Computed values

* β-Ga2O3 (001)–TiFe2 interface: r2SCAN with HSE06 band edges (remark: this method failed its lab check) barrier height Φ_Bn 0.16 eV, barrier height Φ_Bp 4.02 eV
* TiN(111)//GaN(10-10) interface, Zn on Ga site, 2D concentration of 3.03×10¹⁴ atoms per cm²: HSE06 (remark: a lone dopant may differ; an idealized interface; the same calculation in r2SCAN failed its lab check on Si and Ge) Schottky barrier height for electrons 1.66 eV, Schottky barrier height to p-type material, φ_Bp 1.54 eV
* Cu(111) on CaTiO3(001) (orthorhombic perovskite structure): r2SCAN+rVV10 with HSE06 band edges barrier height Φ_Bn 0.29 eV
* Si (001)–α-FeSi2 interface, with segregated Ge: r2SCAN with HSE06 band edges (remark: this method failed its lab check) barrier height Φ_Bn 0.70 eV, barrier height Φ_Bp 0.41 eV